{"formula": "the reaction H2O* → OH* + H* on Mo(110) precovered with 10.7 O per nm²", "case": "1.12 nm² cell", "xc": "rev-vdW-DF2", "remark": "this method missed its lab check on clean surfaces' barriers; the layer has a lower arrangement that the search missed; counts from the reactant's rearranged layer; any barrier to entering the layer is left out", "energy of the transition state relative to the gas-phase reactant [eV]": -0.02}
{"formula": "the reaction Ru(tmm)(CO)3* → Ru(CH2C(CH)CH2)(CO)3* + H* on Ru(0001) precovered with 10.1 H per nm²", "case": "1.59 nm² cell, tmm: trimethylenemethane", "xc": "optB88-vdW//rev-vdW-DF2", "remark": "the same calculation in rev-vdW-DF2 missed its lab check on clean surfaces' barriers; the search may have missed a lower arrangement of the layer", "energy of the transition state relative to the gas-phase reactant [eV]": -2.29, "energy of the transition state less that on the clean surface, both relative to the gas [eV]": 0.44}